Simulation summary

r2SCAN+rVV10 predicts that TcAgBr5 in C2/c has a ΔE_hull of 90 meV/atom, a cohesive energy of 2.91 eV atom⁻¹ and a ρ of 4.79 g/cc.
r2SCAN+rVV10 gives C10H10Cl2N6O2Zn in P21/m a number of electrons in occupied 3d states per Zn atom of 10, a barycentre of the filled part of the Zn 3d band referenced to the valence band edge Ev of -4.66 eV, a number of electrons in occupied 2p states per C atom of 2.5, a barycentre of the filled part of the C 2p band referenced to the valence band edge Ev of -5.39 eV, a number of electrons in occupied 2p states per O atom of 4.7 and a barycentre of the filled part of the O 2p band referenced to the valence band edge Ev of -2.59 eV.